At the r2SCAN level, Ru-99 Mossbauer data on Ru6AlSi5 (Immm) shows a mean isomer shift δ with respect to metallic ruthenium of -0.44 mm/s.
At the r2SCAN+rVV10 level, K2ZrTe3 (P21/c) shows a m_e*[001] of 0.17 m₀, an electron m* (∥ b) of 1.5 m₀ and an electron effective mass perpendicular to the bc plane of 14 m₀.
According to r2SCAN+U+rVV10, CsScCrCl6 (C2) has a m_e* (6° from [101]) of 15 m₀ and an electron m* (∥ b) of 21 m₀.
According to r2SCAN, BaMgAu2Sn (I-4m2) has a G-modulus of 21.4 GPa, a modulus of elasticity in tension of 57.5 GPa, a lateral contraction ratio ν of 0.34, a mass per unit volume of 8.76 g/cm^3, a bulk modulus (K) of 61.1 GPa and a universal anisotropy factor A_U of 0.71.